formula, space group, theory, result
Y2Co15Ni2, R-3m, r2SCAN, magnetic moment on the yttrium atom -0.24 Bohr magnetons; magnetic moment on the nickel atom 0.61 Bohr magnetons
FeAmTeO6, P-31c, r2SCAN+U, magnetic moment on the iron atom -4.00 Bohr magnetons; magnetic moment on the americium atom 5.44 Bohr magnetons; magnetic moment on the oxygen atom -0.11 Bohr magnetons
NaVMo2O8, No. 12, r2SCAN+U, magnetic moment on the vanadium atom 1.50 Bohr magnetons; magnetic moment on the molybdenum atom 0.04 Bohr magnetons
C12H16Cl2CuN4O4, P21/c, r2SCAN+rVV10, magnetic moment on the copper atom 0.69 Bohr magnetons
MoFe4Ni, No. 216, r2SCAN, magnetic moment on the molybdenum atom -1.27 Bohr magnetons; magnetic moment on the iron atom 2.31 Bohr magnetons; magnetic moment on the nickel atom 0.48 Bohr magnetons
Rb2ScU2S6, C2/m, r2SCAN+rVV10, magnetic moment on the scandium atom 0.06 Bohr magnetons; magnetic moment on the uranium atom 2.22 Bohr magnetons
Rb2NaCdF6, No. 225, r2SCAN, magnetic moment on the cadmium atom 0.21 Bohr magnetons; magnetic moment on the fluorine atom 0.14 Bohr magnetons
CeHICl, No. 164, r2SCAN+rVV10, magnetic moment on the cerium atom 0.94 Bohr magnetons
AgPu2F8, No. 2, r2SCAN+U, magnetic moment on the plutonium atom 3.99 Bohr magnetons
Ca8In2Bi, No. 12, r2SCAN, magnetic moment on the indium atom -0.03 Bohr magnetons
Fe2Co5, No. 12, r2SCAN, magnetic moment on the iron atom 3.00 Bohr magnetons
K6NpO6, No. 148, r2SCAN+U, magnetic moment on the neptunium atom 1.10 Bohr magnetons; magnetic moment on the oxygen atom -0.05 Bohr magnetons
Ca6Sn2P, No. 189, r2SCAN, magnetic moment on the tin atom -0.07 Bohr magnetons
V4MnRu3, No. 123, r2SCAN, magnetic moment on the manganese atom -2.55 Bohr magnetons
YFePt6, No. 123, r2SCAN, magnetic moment on the iron atom 3.65 Bohr magnetons
SrCa7Mn7TiO22, No. 8, r2SCAN+U, magnetic moment on the titanium atom 0.04 Bohr magnetons
BaMoF5, P212121, r2SCAN+U, magnetic moment on the molybdenum atom 1.71 Bohr magnetons
Rb3CeF6, Fm-3m, r2SCAN+U, magnetic moment on the cerium atom 0.93 Bohr magnetons
K4Cu3PdF12, Im-3m, r2SCAN, magnetic moment on the copper atom 0.70 Bohr magnetons; magnetic moment on the palladium atom -1.22 Bohr magnetons
CaLa2SnO, P4/mmm, r2SCAN+rVV10, magnetic moment on the calcium atom 0.05 Bohr magnetons; magnetic moment on the lanthanum atom 0.06 Bohr magnetons
CsUSeS, R3m, r2SCAN+rVV10, magnetic moment on the uranium atom 2.57 Bohr magnetons; magnetic moment on the selenium atom -0.04 Bohr magnetons
UPu4O10, I4/m, r2SCAN, magnetic moment on the uranium atom 1.24 Bohr magnetons; magnetic moment on the plutonium atom 3.79 Bohr magnetons
K3Cu2MnCl9, No. 164, r2SCAN+U, magnetic moment on the copper atom -0.42 Bohr magnetons; magnetic moment on the manganese atom 4.19 Bohr magnetons
TiCo6As4, P-6m2, r2SCAN, magnetic moment on the titanium atom 0.82 Bohr magnetons